When a Pt atom (in C8H13Pt; bonded to 3 C, and to Ge of the surface) of reacted Pt(MeCp)Me3 (split into C8H13Pt (on Ge and Si) and CH3 (on Si)) on bare Si₀.₅Ge₀.₅(100) in the p(2×2) buckled-dimer reconstruction (surface concentration Γ = 0.82 nm⁻²) is calculated with r²SCAN+rVV10 (remark: one random arrangement of the alloy; other products may be lower), the min. Pt-C bond distance is 2.01 Å, the maximum Pt–C bond length is 2.29 Å, the Pt(adsorbate)-Ge(surface) bond distance is 2.41 Å and the vertical position with respect to the top non-H surface atom prior to adsorption is 1.6 Å.